First-principles data

With r2SCAN, we obtain for SnIn2CdN4 [I-42m] a net magnetic moment of 0.00 μB per atom.